Al4Au5Ca2Pt [Cmmm, #65] was studied in r²SCAN+D3(BJ)-ATM (remark: doubtful: the cell and its end members may not have kept one structure), where its ΔH_mix relative to CaPt3Al2 (P6/mmm) and CaAu3Al2 (P6/mmm) equals 8.041 meV per atom.